First-principles data

| Formula | Symmetry | Method | Calculated blueshift of the absorption onset from the bandgap [eV] | Direct absorption onset at α = 10 μm⁻¹ [eV] | α at 589 nm (direct transitions only) [per μm] | Ideal solar conversion efficiency of a 0.5 micron thick PV cell without phonon-assisted absorption [%] |
|---|---|---|---|---|---|---|
| Cs3Sn2Br4Cl3 | Immm, No. 71 | r2SCAN+rVV10 shifted to the HSE06 gap | 0.00 | 2.28 | 6.2 | 32.8 |